Relaxed structures from a DFT study of Si on Al's site at the Sb core of the 30° Shockley partial in AlSb (F-43m)

They can include metastable forms and reference structures, such as a clean host or a free molecule. Learned potentials proposed many of the starting structures, and made any amorphous part.

The defect in the dipole's cell (Al287Sb288Si, charge -3), relaxed in r2SCAN:
576
Lattice="23.3494 -21.4254 1.0394 22.1577 21.4254 -0.9375 0 0 17.4789" pbc="T T T"
Sb 13.617 10.235 -0.402
Al 16.156 11.121 -0.264
Al 31.306 11.174 -0.325
Sb 18.739 6.68 -0.218
Sb 26.322 6.675 -0.181
Al 21.266 7.564 -0.18
Al 28.835 7.57 -0.238
Sb 21.242 10.24 -0.19
Sb 28.804 10.241 -0.238
Al 23.768 11.134 -0.181
Sb 16.185 13.805 -0.233
Al 18.725 14.692 -0.152
Al 26.299 14.714 -0.165
Al 26.394 4.002 -0.124
Sb 23.776 13.808 -0.136
Sb 18.788 17.369 -0.056
Sb 26.338 17.385 -0.072
Al 21.328 18.276 -0.022
Al 14.128 -3.151 0.228
Al 29.273 -3.125 0.247
Sb 31.917 -7.577 0.422
Sb 11.692 -4.193 0.441
Sb 34.465 -3.917 0.415
Al 11.695 -6.816 0.464
Al 34.447 -6.624 0.523
Sb 9.148 -7.6 0.66
Al 6.695 -3.094 0.825
Al 37.026 -3.07 0.912
Al 4.36 0.436 1.117
Sb 44.862 -0.468 1.19
Sb 6.851 -0.43 1.176
Al 42.377 0.445 1.244
Sb 37.19 -0.408 1.37
Sb 4.626 3.112 1.357
Al 7.224 3.889 1.492
Sb 7.264 6.601 1.546
Al 37.581 4.083 1.617
Sb 37.624 6.744 1.652
Al 9.803 7.503 1.71
Sb 10.301 -0.57 1.776
Sb 12.447 3.017 1.833
Sb 35.073 3.261 1.808
Al 32.592 7.632 1.802
Sb 32.577 10.288 1.829
Al 12.345 11.152 1.76
Al 14.956 3.974 1.941
Sb 14.915 6.661 1.861
Sb 30.101 6.684 1.938
Sb 17.434 10.237 1.933
Al 30.163 4.008 2.002
Sb 22.54 6.675 2.012
Al 17.446 7.556 1.953
Al 25.059 7.568 2.005
Sb 25.03 10.241 1.999
Al 19.967 11.125 1.993
Al 27.549 11.143 1.956
Sb 19.983 13.802 2.035
Sb 27.549 13.812 2.001
Sb 32.742 -0.456 2.116
Sb 20.091 3.114 2.053
Sb 27.659 3.107 2.065
Al 22.607 4 2.071
Al 22.513 14.699 2.058
Al 25.089 18.283 2.136
Sb 17.778 -0.456 2.217
Sb 25.31 -0.464 2.21
Al 12.756 0.343 2.152
Al 20.266 0.442 2.204
Al 27.817 0.433 2.176
Sb 22.561 17.372 2.155
Sb 20.398 -18.3 2.403
Al 22.925 -17.4 2.376
Sb 22.998 -14.721 2.448
Sb 20.478 -7.578 2.446
Al 22.997 -6.693 2.438
Sb 15.387 -4.031 2.424
Sb 22.936 -4.02 2.357
Al 17.883 -3.129 2.356
Al 25.456 -3.136 2.37
Al 17.979 -13.804 2.502
Al 25.532 -13.836 2.469
Sb 25.555 -11.156 2.486
Sb 17.984 -11.135 2.52
Al 20.501 -10.25 2.476
Al 28.094 -10.286 2.547
Sb 28.081 -7.602 2.502
Al 15.434 -6.699 2.504
Sb 30.568 -4.021 2.475
Al 10.418 -3.137 2.55
Al 33.092 -3.082 2.53
Al 12.953 -10.297 2.641
Sb 12.948 -7.651 2.642
Al 30.612 -6.702 2.581
Al 35.053 0.721 2.617
Sb 33.172 -11.213 2.693
Sb 35.717 -7.57 2.74
Al 7.9 -6.683 2.867
Al 38.265 -6.71 2.981
Sb 7.918 -4.023 2.969
Sb 38.322 -4.029 3.073
Al 40.886 -3.15 3.178
Sb 3.044 -0.463 3.256
Al 0.567 0.449 3.312
Sb 41.136 -0.479 3.412
Si 8.312 0.176 3.518
Al 38.645 0.396 3.511
Sb 8.497 2.901 3.68
Sb 38.8 3.098 3.751
Sb 11.071 6.552 3.916
Al 36.373 7.625 3.857
Al 11.068 3.821 3.965
Al 33.872 4.187 4.004
Sb 33.834 6.826 3.994
Al 13.598 7.519 4.022
Sb 13.611 10.224 3.968
Al 31.319 11.164 4.035
Al 28.84 7.58 4.127
Sb 28.809 10.249 4.128
Al 16.149 11.122 4.107
Sb 16.174 13.809 4.14
Sb 16.273 3.105 4.159
Sb 31.431 3.109 4.174
Al 18.795 3.996 4.219
Al 26.391 4.001 4.244
Sb 18.735 6.674 4.151
Sb 26.328 6.675 4.187
Al 21.262 7.56 4.19
Sb 21.24 10.235 4.178
Al 23.765 11.131 4.187
Sb 23.773 13.804 4.231
Al 18.715 14.693 4.224
Al 26.295 14.712 4.2
Al 31.524 0.412 4.325
Sb 23.883 3.107 4.267
Sb 18.771 17.37 4.327
Sb 26.333 17.381 4.292
Sb 13.978 -0.474 4.413
Sb 21.537 -0.455 4.399
Sb 29.027 -0.465 4.404
Al 16.461 0.433 4.361
Al 24.039 0.434 4.385
Al 21.311 18.278 4.355
Al 21.659 -3.127 4.53
Sb 24.166 -18.297 4.556
Al 19.146 -17.403 4.603
Al 26.717 -17.406 4.581
Al 21.74 -13.829 4.639
Sb 24.267 -7.588 4.634
Al 19.211 -6.687 4.63
Sb 19.151 -4.017 4.551
Sb 26.738 -4.034 4.58
Al 14.104 -3.141 4.598
Al 29.261 -3.129 4.625
Sb 19.219 -14.723 4.672
Sb 26.792 -14.725 4.655
Al 29.351 -13.884 4.747
Sb 21.758 -11.151 4.66
Sb 29.373 -11.186 4.744
Al 24.285 -10.265 4.665
Al 16.725 -10.244 4.713
Sb 16.7 -7.577 4.688
Al 26.797 -6.71 4.669
Sb 14.217 -11.146 4.816
Sb 31.921 -7.578 4.789
Al 11.665 -6.714 4.801
Sb 11.623 -4.062 4.756
Sb 34.483 -3.917 4.779
Al 31.909 -10.28 4.852
Al 34.453 -6.627 4.889
Sb 9.152 -7.603 5.015
Al 6.68 -3.08 5.198
Al 35.111 0.721 5.232
Al 37.064 -3.105 5.262
Al 4.268 0.46 5.464
Sb 44.806 -0.465 5.587
Sb 6.712 -0.433 5.599
Sb 37.419 -0.477 5.721
Al 42.315 0.442 5.652
Sb 4.619 3.121 5.725
Al 7.23 3.885 5.839
Sb 7.261 6.601 5.896
Al 37.607 4.083 5.954
Sb 37.635 6.743 6.017
Sb 35.116 3.238 6.132
Al 9.802 7.499 6.067
Al 12.343 11.152 6.127
Sb 10.218 -0.574 6.237
Sb 12.436 3.027 6.21
Sb 14.911 6.66 6.232
Al 32.588 7.648 6.206
Sb 32.575 10.303 6.213
Al 14.949 3.973 6.313
Al 30.154 4.016 6.339
Sb 30.097 6.692 6.307
Al 17.443 7.553 6.321
Sb 17.434 10.234 6.3
Al 27.545 11.135 6.324
Sb 20.088 3.111 6.423
Sb 27.653 3.109 6.434
Al 22.605 3.996 6.442
Sb 22.538 6.671 6.381
Al 25.058 7.563 6.372
Sb 25.027 10.236 6.367
Al 19.967 11.121 6.361
Sb 19.985 13.797 6.402
Sb 27.541 13.802 6.367
Al 22.514 14.697 6.424
Sb 32.96 -0.396 6.469
Sb 22.563 17.37 6.52
Al 25.089 18.285 6.496
Sb 17.745 -0.453 6.565
Sb 25.282 -0.467 6.596
Al 12.638 0.355 6.583
Al 20.245 0.438 6.561
Al 27.778 0.435 6.573
Al 22.912 -17.399 6.749
Sb 22.931 -4.022 6.731
Al 17.868 -3.124 6.722
Al 25.45 -3.138 6.743
Sb 20.382 -18.302 6.777
Sb 22.994 -14.72 6.819
Al 25.529 -13.832 6.838
Al 20.503 -10.25 6.848
Sb 20.476 -7.578 6.82
Al 22.995 -6.695 6.81
Sb 15.371 -4.023 6.792
Sb 30.594 -4 6.839
Al 17.986 -13.801 6.869
Sb 25.557 -11.152 6.854
Sb 17.986 -11.132 6.89
Al 28.097 -10.279 6.91
Sb 28.091 -7.593 6.868
Al 15.425 -6.689 6.872
Al 30.624 -6.686 6.946
Al 33.124 -3.048 6.887
Al 12.941 -10.256 7.001
Sb 12.921 -7.598 6.981
Al 10.382 -3.105 6.954
Sb 33.171 -11.216 7.058
Sb 35.712 -7.57 7.112
Al 7.894 -6.707 7.223
Sb 7.904 -4.058 7.32
Al 38.258 -6.707 7.362
Sb 38.303 -4.023 7.471
Al 40.864 -3.14 7.561
Sb 3.024 -0.461 7.625
Al 0.559 0.452 7.682
Sb 41.044 -0.462 7.834
Al 8.27 0.319 7.774
Al 38.544 0.472 7.968
Sb 8.514 3.017 8.054
Sb 38.783 3.147 8.136
Al 36.37 7.621 8.218
Al 11.082 3.879 8.333
Al 33.87 4.065 8.347
Sb 11.082 6.594 8.288
Sb 13.617 10.237 8.337
Sb 33.859 6.736 8.351
Al 13.609 7.537 8.392
Al 31.309 11.179 8.407
Sb 16.271 3.104 8.529
Sb 31.395 3.136 8.531
Sb 18.734 6.675 8.521
Al 28.835 7.573 8.5
Sb 21.239 10.235 8.549
Sb 28.806 10.244 8.498
Al 16.157 11.122 8.475
Sb 16.185 13.806 8.507
Al 31.609 0.472 8.612
Sb 23.882 3.105 8.638
Al 18.791 3.996 8.588
Al 26.392 4.002 8.615
Sb 26.322 6.675 8.558
Al 21.261 7.559 8.559
Al 23.764 11.129 8.556
Sb 23.771 13.803 8.6
Al 18.724 14.692 8.589
Al 26.293 14.707 8.567
Sb 29.104 -0.456 8.737
Al 16.457 0.43 8.731
Sb 18.785 17.368 8.687
Sb 26.329 17.377 8.657
Al 21.324 18.276 8.722
Sb 13.974 -0.47 8.787
Sb 21.507 -0.457 8.768
Al 24.011 0.431 8.762
Sb 24.164 -18.295 8.922
Al 26.712 -17.399 8.947
Sb 19.137 -4.016 8.919
Sb 26.749 -4.027 8.945
Al 21.648 -3.129 8.9
Al 19.146 -17.396 8.981
Sb 19.218 -14.717 9.044
Sb 26.79 -14.72 9.024
Al 21.741 -13.827 9.012
Sb 21.763 -11.149 9.029
Al 24.289 -10.263 9.035
Sb 24.274 -7.586 9.002
Al 19.201 -6.688 8.999
Al 26.804 -6.705 9.035
Al 14.093 -3.135 8.973
Al 29.275 -3.125 8.986
Al 29.348 -13.875 9.099
Sb 29.371 -11.18 9.106
Al 16.716 -10.248 9.081
Sb 16.688 -7.579 9.055
Sb 11.616 -4.06 9.137
Sb 14.201 -11.138 9.173
Al 31.908 -10.279 9.216
Sb 31.917 -7.577 9.158
Al 11.663 -6.707 9.174
Sb 34.466 -3.917 9.153
Al 34.447 -6.625 9.261
Sb 9.149 -7.595 9.382
Al 6.689 -3.125 9.547
Al 37.026 -3.07 9.653
Sb 6.763 -0.459 9.846
Al 4.303 0.457 9.806
Sb 44.843 -0.47 9.961
Al 42.364 0.445 10.001
Sb 37.191 -0.408 10.114
Sb 4.625 3.126 10.086
Al 7.216 3.958 10.196
Sb 7.255 6.654 10.265
Al 37.581 4.083 10.356
Sb 37.625 6.744 10.388
Al 9.805 7.523 10.438
Sb 35.073 3.262 10.548
Al 32.593 7.638 10.54
Al 12.349 11.159 10.498
Sb 12.44 3.042 10.574
Sb 14.916 6.667 10.602
Sb 32.575 10.296 10.565
Sb 10.255 -0.577 10.691
Al 14.954 3.98 10.684
Al 30.164 4.011 10.74
Sb 30.102 6.687 10.676
Al 17.447 7.558 10.693
Al 25.055 7.562 10.744
Sb 17.436 10.239 10.672
Sb 25.025 10.234 10.737
Al 19.969 11.127 10.732
Al 27.544 11.132 10.693
Sb 27.539 13.799 10.735
Sb 20.084 3.11 10.792
Sb 27.661 3.108 10.803
Al 22.602 3.995 10.81
Sb 22.536 6.67 10.751
Sb 19.987 13.804 10.775
Al 22.518 14.7 10.796
Sb 17.728 -0.453 10.944
Sb 25.313 -0.465 10.943
Sb 32.743 -0.456 10.855
Al 20.23 0.437 10.936
Al 27.819 0.434 10.911
Sb 22.571 17.375 10.894
Al 25.103 18.287 10.869
Al 12.661 0.374 10.96
Sb 20.394 -18.3 11.145
Al 22.92 -17.397 11.119
Sb 22.937 -4.021 11.093
Al 17.862 -3.124 11.095
Al 25.457 -3.138 11.108
Sb 22.998 -14.72 11.19
Al 17.98 -13.804 11.241
Al 25.531 -13.833 11.21
Sb 25.556 -11.154 11.226
Al 20.503 -10.251 11.215
Sb 20.478 -7.579 11.183
Sb 28.082 -7.6 11.238
Al 15.42 -6.69 11.243
Al 22.998 -6.695 11.176
Sb 15.363 -4.024 11.164
Sb 30.569 -4.021 11.214
Sb 17.984 -11.135 11.256
Al 28.094 -10.283 11.279
Al 30.613 -6.702 11.318
Al 10.381 -3.11 11.336
Al 33.093 -3.082 11.268
Sb 33.173 -11.197 11.429
Al 12.938 -10.251 11.369
Sb 12.913 -7.591 11.358
Al 35.053 0.722 11.358
Sb 35.719 -7.564 11.479
Al 7.895 -6.721 11.594
Al 38.268 -6.707 11.721
Sb 7.909 -4.074 11.685
Sb 38.324 -4.026 11.815
Al 40.887 -3.149 11.922
Sb 3.083 -0.456 12.002
Al 8.206 0.386 12.008
Al 0.594 0.448 12.064
Sb 41.132 -0.479 12.169
Al 38.642 0.396 12.259
Sb 8.495 3.059 12.396
Sb 38.8 3.099 12.491
Al 36.369 7.633 12.586
Al 11.075 3.891 12.687
Al 33.871 4.19 12.743
Sb 11.081 6.604 12.657
Sb 33.833 6.829 12.733
Sb 13.619 10.241 12.709
Al 13.612 7.54 12.763
Al 16.157 11.131 12.846
Al 31.319 11.159 12.777
Sb 16.271 3.103 12.9
Sb 31.43 3.11 12.912
Sb 18.734 6.672 12.891
Sb 26.328 6.674 12.926
Al 21.261 7.559 12.93
Al 28.84 7.578 12.867
Sb 21.24 10.235 12.918
Sb 28.807 10.247 12.868
Al 23.766 11.13 12.927
Sb 16.18 13.817 12.881
Al 26.301 14.705 12.939
Sb 23.883 3.105 13.004
Al 18.794 3.994 12.96
Al 26.391 3.999 12.982
Sb 23.776 13.804 12.97
Al 18.723 14.697 12.964
Sb 26.343 17.377 13.03
Sb 21.539 -0.457 13.117
Sb 29.027 -0.466 13.141
Al 16.449 0.43 13.119
Al 24.041 0.432 13.114
Al 31.523 0.413 13.063
Sb 18.781 17.374 13.068
Al 21.323 18.28 13.095
Sb 13.957 -0.481 13.169
Sb 24.172 -18.296 13.294
Al 19.146 -17.403 13.346
Al 26.723 -17.406 13.317
Sb 19.15 -4.019 13.28
Sb 26.739 -4.036 13.318
Al 21.658 -3.128 13.264
Sb 19.22 -14.723 13.411
Sb 26.794 -14.724 13.397
Al 21.742 -13.829 13.382
Sb 21.76 -11.151 13.399
Al 24.287 -10.265 13.406
Al 16.723 -10.246 13.447
Sb 16.698 -7.581 13.418
Sb 24.269 -7.589 13.373
Al 19.209 -6.689 13.364
Al 26.799 -6.713 13.409
Al 14.099 -3.146 13.356
Al 29.261 -3.13 13.363
Al 29.344 -13.857 13.478
Sb 29.371 -11.166 13.481
Sb 14.21 -11.135 13.533
Sb 31.922 -7.572 13.529
Sb 11.607 -4.046 13.522
Sb 34.483 -3.914 13.519
Al 31.911 -10.272 13.591
Al 11.654 -6.705 13.56
Al 34.454 -6.623 13.629
Sb 9.147 -7.609 13.758
Al 6.712 -3.145 13.913
Al 37.064 -3.103 14.002
Al 35.106 0.723 13.973
Sb 6.884 -0.477 14.162
Al 4.401 0.444 14.182
Sb 44.835 -0.464 14.337
Al 42.335 0.443 14.397
Sb 37.411 -0.475 14.465
Sb 4.642 3.121 14.457
Al 7.22 3.972 14.567
Sb 7.258 6.662 14.636
Al 37.605 4.086 14.69
Sb 37.632 6.746 14.747
Al 9.809 7.523 14.814
Sb 12.422 3.047 14.938
Sb 35.114 3.24 14.872
Al 32.586 7.646 14.947
Al 12.348 11.161 14.869
Sb 14.912 6.659 14.973
Sb 30.096 6.69 15.046
Sb 17.436 10.236 15.04
Sb 32.573 10.301 14.957
Al 14.954 3.97 15.054
Al 30.153 4.015 15.078
Sb 22.54 6.672 15.12
Al 17.445 7.554 15.062
Al 25.058 7.562 15.111
Sb 25.025 10.234 15.107
Al 19.97 11.123 15.101
Al 27.543 11.128 15.066
Sb 19.992 13.8 15.142
Sb 27.535 13.793 15.112
Sb 32.956 -0.395 15.21
Sb 20.094 3.112 15.161
Sb 27.652 3.108 15.173
Al 22.609 3.998 15.18
Al 22.522 14.7 15.165
Al 25.111 18.287 15.24
Sb 17.79 -0.458 15.285
Sb 25.282 -0.468 15.329
Al 20.277 0.44 15.287
Al 27.777 0.434 15.31
Sb 22.579 17.374 15.259
Al 12.709 0.399 15.354
Sb 20.389 -18.3 15.517
Al 22.921 -17.402 15.49
Al 22.995 -6.695 15.547
Sb 15.39 -4.04 15.526
Sb 22.932 -4.022 15.465
Al 17.883 -3.129 15.457
Al 25.451 -3.139 15.48
Sb 22.998 -14.722 15.561
Al 17.985 -13.801 15.606
Al 25.533 -13.834 15.581
Sb 25.559 -11.153 15.597
Sb 17.985 -11.133 15.626
Al 20.503 -10.25 15.585
Sb 20.477 -7.578 15.554
Sb 28.092 -7.594 15.612
Al 15.433 -6.705 15.609
Sb 30.593 -3.999 15.579
Al 33.122 -3.047 15.627
Al 12.945 -10.276 15.733
Al 28.099 -10.281 15.659
Sb 12.932 -7.624 15.713
Al 30.624 -6.686 15.688
Sb 33.175 -11.198 15.802
Al 10.411 -3.288 15.795
Sb 35.715 -7.563 15.852
Al 7.89 -6.733 15.972
Al 38.262 -6.703 16.101
Sb 7.888 -4.083 16.08
Sb 38.306 -4.02 16.21
Sb 10.476 -0.697 16.238
Al 40.867 -3.138 16.299
Sb 3.132 -0.459 16.357
Al 0.639 0.445 16.41
Al 8.078 0.394 16.423
Sb 41.044 -0.459 16.568
Al 38.545 0.476 16.705
Sb 8.492 3.051 16.762
Sb 38.783 3.152 16.873
Sb 11.079 6.589 17.03
Al 36.373 7.611 16.955
Al 11.083 3.873 17.079
Al 33.868 4.063 17.087
Sb 33.858 6.733 17.091
Al 13.608 7.535 17.133
Sb 16.285 3.104 17.268
Sb 31.393 3.134 17.271
Al 18.801 4.003 17.327
Al 31.605 0.471 17.353
Sb 23.884 3.105 17.377
Sb 14.111 -0.477 17.497
Sb 21.521 -0.457 17.504
Sb 29.099 -0.456 17.478
Al 16.568 0.436 17.468
Al 24.021 0.432 17.5
Al 21.656 -3.129 17.637
Sb 24.181 -18.298 17.661
Al 19.148 -17.395 17.719
Al 26.73 -17.41 17.688
Sb 24.272 -7.585 17.741
Al 19.206 -6.691 17.736
Sb 19.149 -4.02 17.655
Sb 26.747 -4.027 17.685
Sb 19.217 -14.716 17.782
Sb 26.798 -14.729 17.765
Al 21.741 -13.827 17.751
Sb 21.761 -11.148 17.769
Al 16.719 -10.255 17.82
Al 24.288 -10.262 17.775
Sb 16.696 -7.588 17.793
Al 26.802 -6.706 17.777
Al 29.353 -13.882 17.866
Sb 14.207 -11.153 17.908
Sb 29.374 -11.185 17.859
Al 31.909 -10.278 17.964
